{"formula": "Ni2YGe", "sg": "R-3m, No. 166", "xc": "BLYP", "calculated energy band gap [eV]": 0.00}
{"formula": "MoTa2NbC4", "sg": "Pmmm", "xc": "HSE06 hybrid DFT", "calculated energy band gap [eV]": 0.00}
{"formula": "Hg4Mg2TeSSe4", "sg": "C2/m, No. 12", "xc": "HSE06 hybrid DFT", "calculated energy band gap [eV]": 0.00}
{"formula": "Y2GaBP4", "sg": "Pm, No. 6", "case": "constrained to the GaIn2BP4 lattice", "xc": "GW (G0W0@HSE06)", "calculated energy band gap [eV]": 0.67}